DFT results

Co$_2$Mn$_2$GeSi (space group No. 1) | r²SCAN | shear elastic modulus 84 GPa | Young's modulus (Y) 214 GPa
VHfCsO$_5$ (space group No. 33) | r²SCAN | computed electronic band gap 3.2 eV